DFT results

Compound	Symmetry	Case	Theory	Remark	Net spin moment of the cell [μB]	Largest spin moment on one atom [μB]
chalcopyrite AgGaSe2	I-42d	Pd substituting for Ag, 1 in 10	r²SCAN	-	1	0.539
MnBiS2Cl	Pnma	neutral Bi-on-Mn antisite defect, 40 atoms/cell	r²SCAN	not the ground state	34	4.508